According to r²SCAN + dilute-defect thermodynamics, zirconium trialuminide (space group I4/mmm) (Al-rich by 0.2 at.%, D0_23 phase) (remark: this method missed its lab check on diffusion in compounds; may not be converged with the cell's size) has a Q<sub>eff</sub> ∥ c (300 °C, Zr antisite-vacancy pair, formation + migration) of 8.13 eV.